Computed values

Q: What does HSE give for Co₃Ni₇ (space group C2/m, no. 12) (remark: doubtful: the run may have ended in a false, metastable or unconverged electronic or spin state)?
A: The DOS within ~0.4 eV of EF is 0.303 states/eV per atom, the spin polarization around the Fermi energy is -32.78 % and the maximum site-projected spin moment is 2.119 Bohr magnetons.

Q: What does SOGGA give for Hf4V4Si3Ge (space group Amm2)?
A: The DOS within ~0.4 eV of EF is 0.580 states/eV per atom.

Q: What does GAM give for Sb incorporated on the Ge sublattice (SbGe) (site 1 of 3) in MgLa₂Ir₃Ge₄ (space group C222, no. 21) (1 out of 12)?
A: The DOS within ~0.4 eV of EF is 0.648 states/eV per atom.

Q: What does HSE give for BaLa₄Mg (space group P4/mmm, no. 123)?
A: The DOS within ~0.4 eV of EF is 1.129 states/eV per atom.